Computed values

Calculations on a (1 1 1)-oriented Sc8Ag7Ba16LiO32 surface in I4/mmm with r²SCAN yield a surface energy of 0.90 J/m².
With r²SCAN+rVV10, we obtain for a (1 1 1)-oriented alpha-P4S3 surface a surface energy of 0.15 J/m².